| Compound | Case | Method | Remark | ¹⁷O QCC (C_Q) [MHz] |
|---|---|---|---|---|
| reduced-density amorphous InGaZnO4 (ρ = 5.24 g cm⁻³) | O atom (bonded to 2 Ga and 1 Zn at 1.84 to 1.97 Å), sample 2, generated by quenching, no defect introduced | LAK on r2SCAN geometries | such values missed their lab check; a learned potential made the glass | 4.22 |